formula	symmetry	functional	remark	energy of mixing ΔE_mix (reference states: GaB₄As₅ and GaIn₄As₅, both in space group Cm) [meV atom⁻¹]
GaInB₃As₅	Cm, No. 8	r2SCAN+SOC	doubtful: it includes the strain energy of another functional's geometry	123.6